When a surface Si atom (bonded to H and 2 Si, and to O of the adsorbate; level with the adsorbate-free surface's top heavy atom) beside reacted SOCl2 (split into ClOS (on Si) and Cl (on Si)) on H-terminated Si(100)-(2×1) (one H per dimer atom) (0.85 nm⁻² coverage) is calculated with r²SCAN+rVV10 (remark: other products may be lower), the d(Si–H) is 1.49 Å, the Si-Si bond length (min) is 2.33 Å, the maximum Si–Si bond length is 2.35 Å and the r(Si_surf–O_ads) is 1.69 Å.
We ran r²SCAN+rVV10 on a Si atom (in C2H8NSi; bonded to 2 H and N, and to O of the surface) of the adsorbed product of the step O-SiH(NMe2)2* → O-SiH2(NMe2)* + MeN=CH2 (earlier: SiH(NMe2)3 binds at O-H and loses NMe2 as HNMe2) on α-cristobalite SiO2(101) surface with 4.9 single silanol groups per nm² (0.61 nm⁻² coverage) (remark: the product may have lower forms) and found that its d(Si–H) is 1.48 Å, its d(Si–N) is 1.74 Å, its Si(adsorbate)-O(surface) bond distance is 1.63 Å and its vertical offset Δz from the highest non-H atom of the pre-adsorption surface is 1.6 Å.
We ran r²SCAN+rVV10 on a Si atom (in C2H8NSi; bonded to 2 H and N, and to Co of the surface) of reacted SiH3(NMe2) (split into C2H8NSi (on Co and Si) and H (on Co and Si)) on bare CoSi2(111) slab whose topmost trilayer is Si–Co–Si (0.91 nm⁻² coverage) (remark: other products may be lower) and found that its d(Si–H) is 1.49 Å, its d(Si–N) is 1.89 Å, its Si(adsorbate)-Co(surface) bond distance is 2.25 Å and its vertical offset Δz from the highest non-H atom of the pre-adsorption surface is 1.7 Å.
We ran r²SCAN+rVV10 on a Si atom (in SiH2; bonded to 2 H, and to 2 Ni of the surface; one of 2 alike) of reacted Si2H6 (split into H4Si2 (on Ni) and 2 × H (on Si)) on bare NiSi(010), in the setting Pnma, whose b is the shortest axis (coverage 0.89 per nm²) (remark: the thin slab distorts; the surface is metastable, as it has a lower form; other products may be lower) and found that its d(Si–H) is 1.49 Å, its d_min(Si_ads–Ni_surf) is 2.26 Å, its d_max(Si–Ni_surf) is 2.34 Å and its vertical offset Δz from the highest non-H atom of the pre-adsorption surface is 2.0 Å.
We ran r²SCAN+rVV10 on a Si atom (in ClH2Si; bonded to 2 H and Cl, and to Si of the surface) of the adsorbed product of the step Si-H* + SiH2Cl2 → Si-SiH2Cl* + HCl on dimerized (100) surface of Si0.5Ge0.5 with (2×1) periodicity and one hydrogen atom adsorbed on each dimer atom (0.82 nm⁻² coverage) (remark: one random arrangement of the alloy; the product may have lower forms) and found that its d(Si–H) is 1.48 Å, its d(Si–Cl) is 2.07 Å, its Si–Si(surface) bond distance is 2.33 Å and its vertical offset Δz from the highest non-H atom of the pre-adsorption surface is 2.1 Å.